- Y3AsS2 [P-3m1]: PBEsol formation energy -1.98 eV per atom
- Rb2NiCl6 [I4/mmm]: r2SCAN+rVV10 formation energy -1.41 eV per atom
- SrIr2As2 [I4/mmm]: r2SCAN+rVV10 formation energy -0.68 eV per atom
- K4Li3Be3(BF4)F12 [P-43n]: PBEsol formation energy -3.08 eV per atom
- InSnTe2 [I41/amd]: r²SCAN formation energy -0.31 eV per atom
- KCaH3 [Pnma]: r2SCAN+rVV10 formation energy -0.50 eV per atom
- Ba3CdIn2 [P-3m1]: PBE formation energy -0.40 eV per atom
- TiNbIn [I4mm]: r2SCAN+rVV10 formation energy -0.11 eV per atom
- MgAl2Te4 [I-42m]: r2SCAN+rVV10 formation energy -0.67 eV per atom
- Ba2AuP7 [P21/m]: r2SCAN+rVV10 formation energy -0.63 eV per atom
- URu2B2C [I4/mmm]: r²SCAN formation energy -0.30 eV per atom
- Li2SiN2 [P42/nmc]: r2SCAN+rVV10 formation energy -0.94 eV per atom
- alpha-ZnCl2: r2SCAN+D4 formation energy -1.42 eV per atom [experimental value: formation enthalpy -415.3 kJ/mol (α, 298 K)]
- Rb2Rh4P3 [I4/mmm]: r²SCAN formation energy -0.73 eV per atom
- LiPt2Ga [Fm-3m]: PBE formation energy -0.71 eV per atom
- CuC4N3 [P1]: r2SCAN+D4 formation energy 0.46 eV per atom
- LiAlSi2O6 [P43]: r²SCAN formation energy -3.02 eV per atom [experimental value: LiAlSi2O6 (α-spodumene, C2/c): formation enthalpy -3055 kJ/mol]
- KCaBN2 [I4mm]: r²SCAN formation energy -0.94 eV per atom
- Nb2SnC MAX phase [P63/mmc]: r²SCAN formation energy -0.49 eV per atom
- Au3Hg2Bi [R3m]: r²SCAN formation energy 0.07 eV per atom
- Ca2Mg3Al [P63/mmc]: r²SCAN formation energy -0.18 eV per atom
- ThS [Fm-3m]: r²SCAN formation energy -2.04 eV per atom [experimental value: formation enthalpy -418.7 kJ/mol (face-centred cubic)]
- ThTe2Br2 [C2/m]: r2SCAN+D4 formation energy -1.45 eV per atom
- BaCl3 [P63/mmc]: r2SCAN+rVV10 formation energy -2.09 eV per atom
- LaIrB [Cmce]: r²SCAN formation energy -0.75 eV per atom
- LiPtBi [F-43m]: r2SCAN+rVV10 formation energy -0.43 eV per atom
- rosiaite (PbSb2O6): HSE06 formation energy -1.40 eV per atom
- La4Yb [R-3m]: LDA formation energy 0.01 eV per atom
- CaNiN2 [Amm2]: r²SCAN formation energy -0.36 eV per atom
- high-temperature monoclinic BiPO4: r2SCAN+D4 formation energy -2.14 eV per atom [experimental value: BiPO4 (monoclinic, P21/c): formation enthalpy -1173 kJ/mol]
- Cs2Cu2SnS4 [Ibam]: r²SCAN formation energy -0.83 eV per atom
- Cs2NaTa(O2)4 [I-42m]: r²SCAN formation energy -1.48 eV per atom